First-principles data

| crystal | system | functional | remark | quadrupole coupling C_Q of ¹⁷O [MHz] |
|---|---|---|---|---|
| low-density amorphous InGaZnO4 (4.75 g/cm³) | O atom (bonded to 3 In and 1 Zn at 1.96 to 2.27 Å), defect-free, quenched sample 8 | LAK on r2SCAN geometries | such values missed their lab check; a learned potential made the glass | 2.33 |